Computed values

Task: estimate the ωB97X-D3(BJ) result for gaseous Si(OMe)3(Me-amd)⁻ (doublet, anion of: (N,N'-dimethylacetamidinato)trimethoxysilane) (remark: the ion is at best metastable).
Answer: largest ∠N–Si–O 161 °, smallest O–Si–O bond angle 92 ° and maximum O-Si-O angle 106 °